First-principles data

We ran ωB97M-V/SMD//B3LYP-D4 on intermediate II of the aqueous-phase, H<sub>3</sub>PO<sub>4</sub>-assisted hydrolysis of Si–O in SiF<sub>3</sub>–OSi(OSiH<sub>3</sub>)<sub>3</sub> (SiO<sub>2</sub> cluster) (3 further explicit waters, etchant at 1 mol/L, associative path; at this point: adduct) and found that its Wiberg index of the scissile Si–O bond to the leaving group is 0.67, its IAO-derived charge of the silicon center is 2.00 e and its leaving-oxygen IAO charge is -1.02 e.
When the intermediate in the aqueous cleavage of the Si-O bond of SiH(CH3)2-OSiH3 (a cluster model of a silylated oxide or low-k film) by acid hydrolysis with H3O⁺ (3 further explicit waters, etchant at 1 mol/L, associative path; at this point: adduct) is calculated with ωB97M-V/SMD//B3LYP-D4, the Wiberg index of the scissile Si–O bond to the leaving group is 0.34, the IAO-derived charge of the silicon center is 1.33 e and the leaving-oxygen IAO charge is -0.85 e.
When the initial intermediate in aqueous-phase Si–O bond breaking by OH⁻ in the Si(OSiH<sub>3</sub>)F<sub>2</sub>–OSiH<sub>3</sub> cluster model of SiO<sub>2</sub> (6 further explicit waters, etchant at 1 mol/L, associative path; at this point: adduct) is calculated with ωB97M-V/SMD//B3LYP-D4, the Wiberg index of the scissile Si–O bond to the leaving group is 0.65, the IAO-derived charge of the silicon center is 1.93 e and the leaving-oxygen IAO charge is -1.00 e.
We ran ωB97M-V/SMD//B3LYP-D4 on the second transition state in the aqueous cleavage of the Si-O bond of Si(OSi(OH)3)F2-OSi(OH)3 (a cluster model of SiO2) by acid hydrolysis with H3O⁺ (3 further explicit waters, etchant at 1 mol/L, associative path; at this point: H transfer) and found that its Wiberg index of the scissile Si–O bond to the leaving group is 0.52, its IAO-derived charge of the silicon center is 2.01 e and its leaving-oxygen IAO charge is -0.93 e.
We ran ωB97M-V/SMD//B3LYP-D4 on the second transition state in the aqueous cleavage of the Si-O bond of SiF3-OSi(OH)3 (a cluster model of SiO2) by F⁻ (6 further explicit waters, etchant at 1 mol/L, associative path; at this point: Si-O forms) and found that its Wiberg index of the scissile Si–O bond to the leaving group is 0.66, its IAO-derived charge of the silicon center is 2.03 e, its leaving-oxygen IAO charge is -1.03 e and its Wiberg index for the partially formed Si-O bond is 0.06.
We ran ωB97M-V/SMD//B3LYP-D4 on the SiO<sub>2</sub> model cluster Si(OSiH<sub>3</sub>)(OH)<sub>2</sub>-OSiH<sub>3</sub> at the second transition state of its silicon–oxygen bond scission by H<sub>3</sub>PO<sub>4</sub> in aqueous medium (1 further explicit water, etchant at 1 mol/L, associative path; at this point: H transfer) and found that its Wiberg index of the scissile Si–O bond to the leaving group is 0.45, its IAO-derived charge of the silicon center is 1.87 e and its leaving-oxygen IAO charge is -0.93 e.
When the third transition state in the aqueous cleavage of the Si-O bond of Si(OH)3-OB(OH)3⁻ (a cluster model of borosilicate glass) by water (helped by NH3) (3 further explicit waters, etchant at 1 mol/L, associative path; at this point: Si-O breaks) is calculated with ωB97M-V/SMD//B3LYP-D4, the Wiberg index of the scissile Si–O bond to the leaving group is 0.21, the IAO-derived charge of the silicon center is 1.89 e and the leaving-oxygen IAO charge is -0.76 e.
When the first transition state in the aqueous cleavage of the Si-O bond of Si(C(CH3)3)(OH)2-OSiH3 (a cluster model of a low-k film or a silane's monolayer) by acid hydrolysis with H3O⁺ (3 further explicit waters, etchant at 1 mol/L, associative path; at this point: Si-O forms and 2 H transfers) is calculated with ωB97M-V/SMD//B3LYP-D4, the Wiberg index of the scissile Si–O bond to the leaving group is 0.47, the IAO-derived charge of the silicon center is 1.76 e, the leaving-oxygen IAO charge is -0.86 e and the Wiberg index for the partially formed Si-O bond is 0.32.
We ran ωB97M-V/SMD//B3LYP-D4 on the second intermediate in the aqueous cleavage of the Si-O bond of Si(CH3)F2-OSiH3 (a cluster model of a low-k organosilicate) by HF (3 further explicit waters, etchant at 1 mol/L, associative path; at this point: adduct) and found that its Wiberg index of the scissile Si–O bond to the leaving group is 0.35, its IAO-derived charge of the silicon center is 1.94 e and its leaving-oxygen IAO charge is -0.86 e.
When the first intermediate in the aqueous cleavage of the Si-O bond of Si(CH2CH2CF3)(OH)2-OSiH3 (a cluster model of a low-k film or a silane's monolayer) by HF (3 further explicit waters, etchant at 1 mol/L, associative path; at this point: adduct) is calculated with ωB97M-V/SMD//B3LYP-D4, the Wiberg index of the scissile Si–O bond to the leaving group is 0.47, the IAO-derived charge of the silicon center is 1.82 e, the leaving-oxygen IAO charge is -0.99 e and the WBI of the newly formed Si–F bond is 0.46.
When the intermediate (IM) on the aqueous-phase pathway for Si–O bond breaking by H<sub>3</sub>PO<sub>4</sub> in the Si(OSiH<sub>3</sub>)F<sub>2</sub>-OSiH<sub>3</sub> cluster model of SiO<sub>2</sub> (1 further explicit water, etchant at 1 mol/L, associative path; at this point: adduct) is calculated with ωB97M-V/SMD//B3LYP-D4, the Wiberg index of the scissile Si–O bond to the leaving group is 0.68, the IAO-derived charge of the silicon center is 1.97 e and the leaving-oxygen IAO charge is -1.00 e.
We ran ωB97M-V/SMD//B3LYP-D4 on the second intermediate in the aqueous cleavage of the Si-O bond of Si(OH)3-OB(OH)3⁻ (a cluster model of borosilicate glass) by HF with H3PO4 (3 further explicit waters, etchant at 1 mol/L, its parts already together, associative path; at this point: adduct) and found that its Wiberg index of the scissile Si–O bond to the leaving group is 0.38, its IAO-derived charge of the silicon center is 1.92 e, its leaving-oxygen IAO charge is -0.72 e and its WBI of the newly formed Si–F bond is 0.52.